Calculated properties

At the DFT (r2SCAN) level, Hf2Co2Ir2InGa (space group P-4m2) (remark: metallic, and in good metals electrons carry most of the heat) shows a bulk modulus divided by modulus of rigidity of 2.41, a vl of 4.60 km s⁻¹, a vt of 2.38 km s⁻¹, a vm of 2.66 km s⁻¹, a ΘD of 318 K and a minimum phonon thermal conductivity of 0.84 W/(m K). According to DFT (r2SCAN), hcp Ni (space group P63/mmc) has a log-log slope of magnetic moment versus volume of 0.65 and a bulk modulus B of 213 GPa. In the lab, Ni (fcc, Fm-3m) shows a bulk modulus of 176 GPa (commercial purity). At the DFT (r2SCAN) level, CaIrIn2Ga2 (space group Pmma, no. 51) shows a L* (CIELAB colour) of 81, an a* value of -2, a b* of -1 and a CIELAB chroma C* of 2. According to r²SCAN shifted to the HSE06 gap, barium tetragermanate-type BaSi4O9 (space group P321, no. 150) has an ordinary refractive index at 589 nm of 1.68 and a refractive index for 589 nm light polarised parallel to the c-axis of 1.66. At the DFT (r2SCAN) level, BiScRuO6 (space group P-31c) shows a ρ × λ (worst axis) of 87.0 ×10⁻¹⁶ Ω m² and a spin polarization of the current of -4 %. According to r²SCAN+rVV10 shifted to the HSE06 gap, SrSc2Se4 (space group P2/m, no. 10) has a computed absorption threshold measured from the band-gap energy of 1.03 eV, an E_onset (direct absorption, α = 10/μm) of 2.89 eV, a direct absorption coefficient at 589 nm of 0.087 per μm and a theoretical maximum power conversion efficiency of a 0.5 μm thick solar cell from direct absorption of 7.3 %. According to DFT (r2SCAN), CaTl3 (space group Pm-3m, no. 221) has an unscreened Drude plasma energy of 7.33 eV, a position of the lowest plasmon resonance of 10.43 eV, a Q_LSP (−ε′/ε″) at 633 nm of 3.1, a solar energy absorption of an opaque layer of 14 %, a visible transmittance T_vis at a film thickness of 10 nm of 35 % and a mean imaginary part of the interband dielectric function from 800 to 2500 nm of 45. At the DFT (r2SCAN) level, NiPtAu (space group I4mm, no. 107) shows a mean imaginary part of the interband dielectric function from 800 to 2500 nm of 69. According to DFT (r2SCAN), Mg2Cu3In3 (space group P63/mcm, no. 193) has a ⟨V_Bader⟩(Mg) of 6.2 Å3, a ⟨V_Bader⟩(Cu) of 21.0 Å3 and a ⟨V_Bader⟩(In) of 24.2 Å3. At the r²SCAN+rVV10 level, La2Mg2Sb3 (space group C2/m, no. 12) shows a dNN(Mg–Sb) of 2.80 Å and a dNN(La–Sb) of 3.22 Å. At the r²SCAN+rVV10 level, ThPoS (space group Pnma) shows an average volume per atom of 27.4 Å³/atom. According to r²SCAN+rVV10, Rb2KLaBr6 (space group P21/c, no. 14) has a formation energy of -2.11 eV per atom.